Calculated properties

Formula, Symmetry, Case, Method, Remark, ε(5+/4+) − E_v [eV], E_c − ε(5+/4+) [eV]
orthorhombic HfO₂, "Pca2₁, orthorhombic", Taᵢ, DD-RSH-CAM, "a lower state may be missing; spin-orbit coupling matters here, and is left out; less sure for a partly filled d or f shell; an unsure finite-size correction; this method missed its lab check", 3.46, 3.64